| formula | symmetry | system | functional | work function [eV] |
|---|---|---|---|---|
| Er5Au2Sb | I4/mcm | (101) slab, Au-terminated, with Er beneath | r2SCAN meta-GGA | 3.48 |
| ErAgPb | P-62m | (0001) slab, Ag3Pb2-terminated, with Er3Pb beneath | r2SCAN meta-GGA | 4.62 |
| Ti2Bi | I4/mmm | (101) slab, Ti-terminated, with Ti and Ti beneath | r2SCAN meta-GGA | 3.71 |
| Sc6Sn2O | Fm-3m | (100) slab, Sc4O-terminated, with Sc2Sn2 beneath | r2SCAN meta-GGA | 3.67 |
| NiPd3Si4 | P21/m | (100) slab, terminated by half a layer of Si, with Si, Si and Ni2Pd2 beneath | r2SCAN meta-GGA | 4.85 |
| CoNi5 | P4/mmm | (100) slab, terminated by 2 Ni (out of 3 Ni), with CoNi2 beneath | r2SCAN meta-GGA | 4.42 |
| MnNi2Al3 | P4/mmm | (100) surface, ending in half a plane of Al over MnNi2 | r2SCAN meta-GGA | 4.06 |
| AlZr3N2 | P63/mmc | (10-11) surface, ending in Al (out of AlN) over Zr, Zr, N (out of AlN), Zr, N, AlN and Zr | r2SCAN meta-GGA | 3.44 |
| rock salt ScBi | - | (111) slab, terminated by half a layer of Sc, with Bi beneath | r2SCAN+rVV10 | 2.83 |
| BaAu2Sn2 | P4/nmm | (112) slab, AuSn-terminated, with Ba2Au2Sn2 beneath | r2SCAN meta-GGA | 3.69 |
| AuV2S4 | Imm2 | (010) surface, ending in half a plane of Au over 2 S | r2SCAN meta-GGA | 4.94 |
| Ti3MoN4 | Pm-3m | (210) slab, TiMoN2-terminated, with Ti2N2 beneath | r2SCAN meta-GGA | 3.36 |